DFT results

r2SCAN predicts that tetragonal ZnIrSbO6 (space group #102) (temperature: 300 K) has a frequency below which heat is carried in 100 nm grains (50%) of 99 cm-1 and a frequency below which heat is carried in 100 nm grains (90%) of 209 cm-1.
r2SCAN gives monoclinic Ag3Mg2PtO6 (space group #12) (temperature: 600 K) a frequency below which heat is carried in 100 nm grains (50%) of 75 cm-1 and a frequency below which heat is carried in 100 nm grains (90%) of 270 cm-1.
r2SCAN+U predicts that Dy2NiMnO6 double perovskite (temperature: 600 K) has a frequency below which heat is carried in 100 nm grains (50%) of 73 cm-1 and a frequency below which heat is carried in 100 nm grains (90%) of 266 cm-1.
r2SCAN+U predicts that inverse trirutile Cr2WO6 (space group #136) (temperature: 300 K) has a frequency below which heat is carried in 100 nm grains (50%) of 115 cm-1 and a frequency below which heat is carried in 100 nm grains (90%) of 303 cm-1.
r2SCAN+U gives monoclinic Ba2MnNbO6 (space group #15) (temperature: 600 K) a frequency below which heat is carried in 100 nm grains (50%) of 69 cm-1 and a frequency below which heat is carried in 100 nm grains (90%) of 260 cm-1.
r2SCAN gives tetragonal ordered BaZr0.5Ti0.5N2 (space group #99) (temperature: 300 K) a frequency below which heat is carried in 100 nm grains (50%) of 86 cm-1 and a frequency below which heat is carried in 100 nm grains (90%) of 417 cm-1.
r2SCAN gives In2O(PO4) (space group P-1) (at 600 K) a frequency below which heat is carried in 100 nm grains (50%) of 60 cm-1 and a frequency below which heat is carried in 100 nm grains (90%) of 357 cm-1.
r2SCAN predicts that monoclinic ZnZrNb2O8 (space group #3) (temperature: 300 K) has a frequency below which heat is carried in 100 nm grains (50%) of 80 cm-1 and a frequency below which heat is carried in 100 nm grains (90%) of 290 cm-1.
r2SCAN+rVV10 predicts that orthorhombic Y2Te3 (space group #70) (temperature: 300 K) has a frequency below which heat is carried in 100 nm grains (50%) of 40 cm-1 and a frequency below which heat is carried in 100 nm grains (90%) of 115 cm-1.
r2SCAN predicts that LuCu2O4 (space group C2/c) (at 600 K) has a frequency below which heat is carried in 100 nm grains (50%) of 74 cm-1 and a frequency below which heat is carried in 100 nm grains (90%) of 263 cm-1.
r2SCAN gives cubic PdIn6Ga2O8 (space group #225) (temperature: 300 K) a frequency below which heat is carried in 100 nm grains (50%) of 71 cm-1 and a frequency below which heat is carried in 100 nm grains (90%) of 143 cm-1.
r2SCAN+rVV10 gives TiSnO3 (space group P21/m) (at 300 K) a frequency below which heat is carried in 100 nm grains (50%) of 72 cm-1 and a frequency below which heat is carried in 100 nm grains (90%) of 354 cm-1.
r2SCAN predicts that Ta2NiRuSn2 (space group I-42d) (at 300 K) has a frequency below which heat is carried in 100 nm grains (50%) of 78 cm-1 and a frequency below which heat is carried in 100 nm grains (90%) of 153 cm-1.
r2SCAN+rVV10 predicts that hexagonal SrIn2As2 (space group #194) (temperature: 300 K) has a frequency below which heat is carried in 100 nm grains (50%) of 61 cm-1 and a frequency below which heat is carried in 100 nm grains (90%) of 127 cm-1.
r2SCAN gives CaTi2O5 (space group Pmmn) (at 600 K) a frequency below which heat is carried in 100 nm grains (50%) of 123 cm-1 and a frequency below which heat is carried in 100 nm grains (90%) of 675 cm-1.
r2SCAN gives Ca2BiScO6 (space group P21/c) (at 600 K) a frequency below which heat is carried in 100 nm grains (50%) of 71 cm-1 and a frequency below which heat is carried in 100 nm grains (90%) of 262 cm-1.